compound; space group; case; functional; remark; result
cubic aluminium phosphide; -; -; GGA-PBEsol; -; mh* (harmonic average over directions) 0.344 m0
Zn3SeTe2; P3m1; -; GGA-PBE; -; mh* (harmonic average over directions) 0.209 m0
GeHfO3; Amm2; -; GGA-PBE; -; mh* (harmonic average over directions) 0.848 m0
SnLi4O4; P-1; -; GGA-PBEsol; doubtful; mh* (harmonic average over directions) 2.108 m0
B6P5N; Cm; +3% shear, axes [100] and [010]; GFN1-xTB (tight binding); -; "mh* (harmonic average over directions) 0.310 m0; strain energy 4.851 meV/atom; τ 4.802 GPa"
AlGa2As3; Cm; under uniaxial strain of -1.5% in the [100] direction; PW91; -; mh* (harmonic average over directions) 0.096 m0
TlScSe2; R-3m; -; GLLB-SC; -; mh* (harmonic average over directions) 0.279 m0
Ca2ZrPbO6; Fm-3m; -; GGA-PBE; doubtful; mh* (harmonic average over directions) 1.272 m0
Zn6Cd2S5Se3; P3m1; ε_biax = +1.5% in the (11-20) plane; GGA-PBE; -; mh* (harmonic average over directions) 0.373 m0
magnesium metastannate; C2/m; constrained to the CdSnO3 lattice; GGA-PBE; doubtful; mh* (harmonic average over directions) 2.773 m0
GeSb2Te4; -; sheet, +0.75% biaxial strain in its plane; GGA-PBEsol; doubtful: the gap is so narrow that the bands may be inverted; mh* (harmonic average over directions) 0.249 m0
Sc2InGaN4; Pmm2; -0.5% biaxial strain in the (001) plane; GGA-PBE; doubtful; mh* (harmonic average over directions) 0.610 m0
InGa3S4; P3m1; -; PBE+D3(BJ); -; mh* (harmonic average over directions) 0.370 m0
Ga2InScO6; P-3m1; -; GGA-PBEsol; -; "mh* (harmonic average over directions) 2.181 m0; Voigt–Reuss–Hill shear modulus 80.88 GPa; E_VRH 212.6 GPa; elastic stiffness c11 290.7 GPa; elastic stiffness c12 152.7 GPa"
antimony(V) selenide; P21/c; -; r2SCAN meta-GGA; -; mh* (harmonic average over directions) 1.287 m0
In2Si2O7; C2/m; +1% biaxial strain in the (001) plane; GGA-PBE; doubtful; mh* (harmonic average over directions) 4.956 m0
HgPbSe2; P3m1; -; TASK; -; mh* (harmonic average over directions) 0.675 m0
SiGeO4; P1; -; r2SCAN meta-GGA; doubtful; mh* (harmonic average over directions) 5.616 m0
Sr2TiPbO6; P4/mmm; -; DFT-LDA; doubtful; mh* (harmonic average over directions) 0.531 m0
Sb2STe2; -; two-dimensional crystal; PW91; -; mh* (harmonic average over directions) 1.823 m0
Mo4SSe7; P3m1; -; GFN1-xTB (tight binding); doubtful: it relaxed to a cell whose proportions differ from the given one's by over 8%; mh* (harmonic average over directions) 1.423 m0
ZnGeO2; P4/nmm; -; rev-vdW-DF2; doubtful; mh* (harmonic average over directions) 0.969 m0
SnSi2GeO8; P-1; -; mBJ; -; mh* (harmonic average over directions) 1.647 m0
AlBN2; Pmm2; -; DFT-LDA; doubtful; mh* (harmonic average over directions) 1.927 m0
SnGe2Si3N8; C2; +2% biaxial strain in the (001) plane; mBJ; doubtful; mh* (harmonic average over directions) 1.633 m0
Sn2K2Se5; C2/c; ε_biax = -1% in the (010) plane; GGA-PBEsol; -; "mh* (harmonic average over directions) 0.843 m0; strain energy 0.841 meV/atom; ⟨σ∥⟩ (tension positive) -0.441 GPa"
SnMgS2; P4/nmm; -; rVV10; -; mh* (harmonic average over directions) 1.198 m0
PbK2Br6; P4/mnc; -; PBE+D3(BJ); -; mh* (harmonic average over directions) 1.325 m0
Ti3HfO8; Cm; ε_biax = +2.4% in the (010) plane; r2SCAN+rVV10; -; mh* (harmonic average over directions) 4.211 m0
defect chalcopyrite mercury gallium selenide; I-4; -3% biaxial strain in (110), no Poisson relaxation; PBE+D3(BJ); -; mh* (harmonic average over directions) 0.228 m0
TiZrCa2O6; P4/mmm; -; GGA-PBE; doubtful; mh* (harmonic average over directions) 1.504 m0
Ge4SSe2Te; Pm; -; DFT-LDA; -; mh* (harmonic average over directions) 0.259 m0